DD-PBE0 on HSE06 geometries gives a nearest-neighbor Au_Si–Sb_Si pair in diamond cubic Si (charge +1, spin 1/2, about Cs symmetry, nucleus: Si with 4 Si at 2.34 to 2.36 Å, 3.75 Å from the atom with the most spin) (remark: the ground state is unsure) an atomic spin population (Voronoi partitioning) of 0.027 electrons.